Simulation summary

compound & symmetry & case & functional & remark & surface energy [J/m2] \\
\hline
hexagonal InSc$_2$C & P6$_3$/mmc, no. 194 & (10$\bar{1}$0) surface & DFT-r2SCAN & - & 1.20 \\
weberite-type calcium pyroantimonate & - & (110) surface & r2SCAN+rVV10 & may be polar & 1.76 \\
tetragonal La$_2$CaSe$_4$ & I$\bar{4}$2d, no. 122 & (213) surface & r2SCAN+rVV10 & - & 0.81 \\
orthorhombic Ag$_2$GeO$_3$ (silver metagermanate) & Cmc2$_1$, no. 36 & (100) surface & DFT-r2SCAN & - & 0.51 \\